Calculations on the gas-phase protolysis TiCp(OH)Cl2 + H2O → TiCp(OH)2Cl + HCl with transition-state theory with Eckart tunneling on PW6B95-D3(BJ)//ωB97X-D3(BJ) (remark: the same calculation in ωB97M-V missed its lab check on rates) yield a common logarithm of the high-pressure limiting rate coefficient in cm³ molecule⁻¹ s⁻¹ at 100 °C of -19.5, a common logarithm of the high-pressure limiting rate coefficient in cm³ molecule⁻¹ s⁻¹ at 200 °C of -18.4, a common logarithm of the high-pressure limiting rate coefficient in cm³ molecule⁻¹ s⁻¹ at 300 °C of -17.7 and a common logarithm of the high-pressure limiting rate coefficient in cm³ molecule⁻¹ s⁻¹ at 400 °C of -17.2.
Calculations on the protolytic elimination of CH4 from Ga(CH3)(NH2)2 + NH3 to form Ga(NH2)3 in the gas phase with transition-state theory with Eckart tunneling on r²SCAN-D4//ωB97X-D3(BJ) (remark: the same calculation in ωB97M-V missed its lab check on rates) yield a common logarithm of the high-pressure limiting rate coefficient in cm³ molecule⁻¹ s⁻¹ at 100 °C of -25.9, a common logarithm of the high-pressure limiting rate coefficient in cm³ molecule⁻¹ s⁻¹ at 200 °C of -23.4, a common logarithm of the high-pressure limiting rate coefficient in cm³ molecule⁻¹ s⁻¹ at 300 °C of -21.7 and a common logarithm of the high-pressure limiting rate coefficient in cm³ molecule⁻¹ s⁻¹ at 400 °C of -20.4.
Calculations on the gas-phase protolysis MoCp2Cl2 + N2H4 → Mo(NH2NH)Cp2Cl + HCl with transition-state theory with Eckart tunneling on PBE0-D3(BJ)//ωB97X-D3(BJ) (remark: the same calculation in ωB97M-V missed its lab check on rates) yield a common logarithm of the high-pressure limiting rate coefficient in cm³ molecule⁻¹ s⁻¹ at 100 °C of -29.2, a common logarithm of the high-pressure limiting rate coefficient in cm³ molecule⁻¹ s⁻¹ at 200 °C of -26.2, a common logarithm of the high-pressure limiting rate coefficient in cm³ molecule⁻¹ s⁻¹ at 300 °C of -24.2 and a common logarithm of the high-pressure limiting rate coefficient in cm³ molecule⁻¹ s⁻¹ at 400 °C of -22.8.
Calculations on the gas-phase protolysis TaH3Cp2 + HCOOH → TaH3(HCOO)Cp + CpH with transition-state theory with Eckart tunneling on PW6B95-D3(BJ)//ωB97X-D3(BJ) (remark: the same calculation in ωB97M-V missed its lab check on rates; part of the path wasn't followed, so the barrier may be higher) yield a common logarithm of the high-pressure limiting rate coefficient in cm³ molecule⁻¹ s⁻¹ at 100 °C of -35.7, a common logarithm of the high-pressure limiting rate coefficient in cm³ molecule⁻¹ s⁻¹ at 200 °C of -31.1, a common logarithm of the high-pressure limiting rate coefficient in cm³ molecule⁻¹ s⁻¹ at 300 °C of -28.1 and a common logarithm of the high-pressure limiting rate coefficient in cm³ molecule⁻¹ s⁻¹ at 400 °C of -25.9.